At the GGA-PBEsol level, a 2D slab of S3 Se3 Sn2 Zr1 (on the lattice of TiSn2S3Se3) shows a calculated bandgap of 0.24 eV.
At the HSE level, Li7Mn4RhO12 (space group C2) shows a total magnetic moment per atom of 0.58 μB/atom.
At the CHGNet 0.3.0 (machine-learned potential) level, Si3 Sn1 (space group R3m) shows a volume per atom of 23.9 Å^3/atom.
According to GGA-PBEsol, RbNaBeF4 (space group P63) has a volume per atom of 16.4 Å^3/atom.
According to PBE+D3(BJ), S1 Se1 W1 (space group P-3m1) (+1.2% biaxial strain in the (0001) plane) has an energy relative to the unstrained structure of 4.189 meV/atom and a half-trace of the in-plane stress tensor (compression negative) of 3.048 GPa.
At the GGA-PBE level, In2AlGaAs4 (space group Pm) (+2.25% biaxial strain in the (010) plane) shows a unit cell dimension a of 7.051 angstrom, a cell parameter along the b axis of 4.146 angstrom, a length of lattice vector c of 7.463 angstrom, a volumetric mass density of 4.765 g/cm3, a mean nearest-neighbour distance of 2.557 angstrom and a shortest In nearest-neighbour distance of 2.656 angstrom.
According to HSE06@PBE, La1 O6 Rb1 Zr2 (space group Amm2) has a calculated bandgap of 5.16 eV.
At the GGA-PBEsol level, Li3 O4 V1 (space group Pmn21) (+1.5% biaxial strain in the (001) plane) shows a d_max from V to its first coordination shell of 1.724 angstrom and a relative change in the (001) interplanar spacing of -1.502 %.